Simulation summary

compound	space group	system	method	remark	result
Ga6P3As2Sb	P3m1	neutral Ga vacancy (next to 1 As and 3 P), 36-atom cell	DFT-PBE	-	average nearest-neighbor outward relaxation at the defect site -0.145 Å; maximum host-atom displacement 0.346 Å
γ-MoC	P6̄m2	iron replacing molybdenum, doped with 12.5% iron	DFT-PBEsol	-	unit cell dimension a 2.871 Å; c 2.776 Å; ⟨d_NN⟩ (dopant site, 6-fold coordination) 2.135 Å; per-atom volume change ΔV/V_0 -2.655 %
InGaN₂	Cm	-	DFT-PBE	-	average distance between Ga and its 4 nearest neighbours 1.999 Å
Te	-	(0001) film, t ≈ 14 Å, outermost Te atoms replaced with Se	DFT-HSE06	doubtful: this k-mesh is coarse for a metal	work function Φ 5.46 eV
delafossite PdCoO₂	-	(112̄0) surface, 7.0 Å thick film	DFT-r2SCAN	doubtful: it includes the strain energy of another functional's geometry	surface formation energy 1.87 J m-2
MgZnO₂	R3̄m	neutral magnesium monovacancy, 28-atom simulation cell, with respect to the elemental phases	DFT-PBE	doubtful: it includes the strain energy of another functional's geometry	E_f 6.92 eV
MgCd2S3	I-4m2	-	DFT-PBE	-	unit cell dimension a 4.145 Å; c 17.48 Å
2H-WS₂	-	neutral tungsten-on-sulfur antisite defect, 24-atom cell, W-rich growth conditions	vdW-DF-cx	doubtful: it includes the strain energy of another functional's geometry	E_f 5.03 eV
CaInSb	R3m	-	DFT-PBEsol	-	mean atomic volume 30.5 Å^3/atom
Si₂C₃	I4̄m2	boron replacing carbon (site 4 of 4), doped with 16.7% boron	DFT-PBE	doubtful	total spin moment per cell 0.115 Bohr magnetons; largest atomic spin magnetic moment 0.042 Bohr magnetons
Fe₄Co	I4/m	(110) surface, 13.5 Å thick film	DFT-PBE	-	average nearest-neighbour interatomic distance 2.444 Å; vertical distance between the film's topmost and bottommost nuclei 12.46 Å; shortest interatomic distance d_min 2.386 Å
RbZn₄As₃	P4/mmm	silicon replacing arsenic (8-fold site), 1 in every 12 substituted	DFT-r2SCAN	-	unit cell dimension a 4.123 Å; c 10.46 Å; ⟨d_NN⟩ (dopant site, 8-fold coordination) 2.546 Å; per-atom volume change ΔV/V_0 -1.076 %
AuAlGa	F4̄3m	(110) surface, 8.5 Å thick film	r2SCAN+D3(BJ)	doubtful: it includes the strain energy of another functional's geometry	surface formation energy 1.34 J m-2
MgAg₆Cl₈	Fm3̄m	neutral chlorine monovacancy (6-fold site), 30-atom supercell	DFT-PBEsol	doubtful	total spin moment per cell 0.162 Bohr magnetons; largest atomic spin magnetic moment 0.022 Bohr magnetons
BiSbTe₃	R3̄m	sheet, 1L	PET-OMat-S+D3(BJ) (machine-learned potential)	-	E_form -0.09 eV per atom
Al2B3N5	Cm	-	HSEsol	-	computed widest gap in the density of states around E_F 4.201 eV; computed energy gap between occupied and unoccupied states 4.201 eV
GeBiSbS4	R3m	-	rVV10	-	computed widest gap in the density of states around E_F 0.248 eV; computed energy gap between occupied and unoccupied states 0.248 eV
Mg2CdZn2S5	R3m	-	PET-OMat-S (machine-learned potential)	-	softest optical mode frequency at q = 0 (negative if unstable) 39.29 cm⁻¹
Cs₂ZrI₆	Fm3̄m	(111) surface, 13.3 Å thick film	HSE06@PBE	-	computed E_g 3.08 eV
Pb₃GeTeSe₃	Cm	-	PBEsol0	-	computed E_g 1.36 eV
CoPd	P6₃/mmc	(101̄0) surface, 6.9 Å thick film	DFT-PBEsol	-	average nearest-neighbour interatomic distance 2.505 Å; vertical distance between the film's topmost and bottommost nuclei 5.962 Å; shortest interatomic distance d_min 2.452 Å
TiMoAl₄	Amm2	-1% biaxial strain in the (010) plane, indexed on the ordered cell	DFT-PBEsol	-	unit cell dimension a 3.913 Å; b-axis length 3.891 Å; c 11.88 Å
Sc₂GaAlN₄	P3m1	(112̄0) surface, 5.0 Å thick film	DFT-PBE	doubtful: it includes the strain energy of another functional's geometry	surface formation energy 1.61 J m-2
AlZr	P6̄m2	(112̄0) surface, 9.2 Å thick film	SevenNet-0 (machine-learned potential)	doubtful	surface formation energy 1.38 J m-2
ZrSnTe₄	P3m1	neutral interstitial oxygen, 24-atom simulation cell, with respect to the elemental phases	DFT-PBE	doubtful: it includes the strain energy of another functional's geometry	E_f -2.30 eV
SnSi₄C₅	I4̄m2	phosphorus replacing carbon (site 1 of 3), 1 in every 25 substituted	DFT-PBE	doubtful	substitutional energy 1.49 eV
Al₂O₃	-	(0001) film, thickness ≈ 9 Å	SCAN	-	ionization potential (IP) 7.00 eV
rhombohedral BiFeO3	R3c	neutral O vacancy, 30-atom cell	DFT-PBE	-	average nearest-neighbor outward relaxation at the defect site 0.027 Å; maximum host-atom displacement 0.203 Å
SiGe₅N₈	Pm	-	DFT-PBEsol	doubtful	E_form -0.36 eV per atom
1T-Nb₂CS₂	-	sheet, number of layers: 2	PBE+D3(BJ)	-	energy of cleavage 0.60 J m-2
AuAg3	Cmmm	-	DFT (LDA)	-	unit cell dimension a 5.678 Å; b-axis length 8.036 Å; c 2.834 Å
Pb₂HfTiO₆	Pm	neutral oxygen monovacancy (next to 2 Ti), 30-atom supercell	DFT-PBE	-	average nearest-neighbor outward relaxation at the defect site 0.209 Å; maximum host-atom displacement 0.255 Å